formula & space group & case & functional & remark & result & experimental value \\
\hline
Bi2TeSSe & - & sheet & PBE & - & conduction band minimum below the vacuum level 4.9 eV & - \\
ordered K$_{0.5}$Na$_{0.5}$LiSe & P4mm & at a (001) biaxial strain of +1% & r2SCAN & - & calculated max. energy gap near E$_{F}$ 2.851 eV; calculated energy of the lowest unoccupied state relative to the highest occupied state 2.851 eV & - \\
CdMnS$_{2}$ & R3m & - & PBEsol & not the ground state & net spin moment 1.2 μB per atom & - \\
fcc Ag (110) & - & 17.6 Å thick & PBE & - & surface energy per unit area 0.9 J/m2 & Ag (Fm-3m): mean surface energy 1.12 J/m² (polycrystal) \\